Computed values

r2SCAN gives MgSc2SiO6 in R-3, rhombohedral a bulk modulus of 158 GPa.
r2SCAN predicts that SrPb2Te3 in Immm, orthorhombic has a bulk modulus of 40 GPa.
HSE06 gives Hf5IrGa2 in I4/mmm, tetragonal a bulk modulus of 133 GPa.
MACE-MPA-0 (machine-learned potential) gives TlNiF3 in Pm-3m, cubic (at the lattice parameters of TlPdF3) a bulk modulus of 32 GPa.
PBEsol gives Zr2TiCu3 in P4/mmm a bulk modulus of 134 GPa.
PET-OMat-S (machine-learned potential) gives Sn10SSeTe8 in C2/m a bulk modulus of 37 GPa.
PET-OMAD-S (machine-learned potential) gives Nb2Pt3 in I4/mmm, tetragonal a bulk modulus of 220 GPa.
SevenNet-0 (machine-learned potential) gives NiAg4Cu3 in C2/m, monoclinic a bulk modulus of 106 GPa.
PBEsol predicts that Ba2PdS in R-3m, rhombohedral (at the lattice parameters of Ba2PdSe) has a bulk modulus of 31 GPa.
PBEsol predicts that ZnHg4Se2Te3 in I-4m2 has a bulk modulus of 47 GPa.
MACE-MPA-0 (machine-learned potential) gives Hf2Ni2Zn3 in C2/m, monoclinic a bulk modulus of 129 GPa.
PBEsol gives AgFeRh4Al2 in P4/mmm a bulk modulus of 208 GPa.